Simulation summary

* Sn3Zn3Te5Se (space group Cm): HSE06 computed minimum direct band gap 0.826 eV, harmonic average of the effective mass of holes over crystal directions 0.213 m_0
* PtCo2Al (space group I-4m2): AM05 computed energy band gap 0.00 eV
* monoclinic ScSb2Se4Br (space group C2/m, No. 12): r2SCAN+D3(BJ)-ATM (remark: doubtful: it includes the strain energy of another functional's geometry) ΔEf -0.91 eV atom⁻¹
* orthorhombic HfTaNb2C4 (space group Cmmm, No. 65): r²SCAN cell volume per atom 11.5 Å³/atom
* cubic ordered RbCl0.25Br0.75 (space group Pm-3m, No. 221), -2.4% axial strain in the [110] direction: r²SCAN energy difference ΔE with respect to the unstrained lattice 0.992 meV atom⁻¹, uniaxial stress (tension positive) -0.326 GPa
* tetragonal SrMn2Sn2 (space group I4/mmm, No. 139): PBEsol density 6.308 g/cm3, mean distance to the closest neighbouring atom 2.813 Å, unit-cell parameter a 4.450 Å, cell length c 11.56 Å, ⟨d⟩ from the Sr site to its 16 NNs 3.556 Å
* tetragonal Ga2GeSe (space group I-42d, No. 122): TASK harmonic average of the effective mass of holes over crystal directions 0.229 m_0
* hexagonal Ti6CN5 (space group P-6m2, No. 187): PBEsol ΔEf -1.34 eV atom⁻¹